{"compound": "AlGeO3", "space_group": "P-31m", "system": "(10-10) facet, 16.8 Å slab", "method": "HSE06", "surface energy [J/m²]": 1.36}
{"compound": "Hg3SSe2", "space_group": "Cmc2_1", "system": "(100) facet, 6.4 Å slab", "method": "HLE17", "ionization energy [eV]": 7.09}
{"compound": "HfWSi", "space_group": "Pnma", "system": "Ru at the Hf position, 1 out of 8", "method": "HSE06", "substitution energy [eV]": 2.26}
{"compound": "Mn2ZnC", "space_group": "R3m", "system": "(11-20) facet, 8.4 Å slab", "method": "PBEsol", "calculated band gap [eV]": 0.00}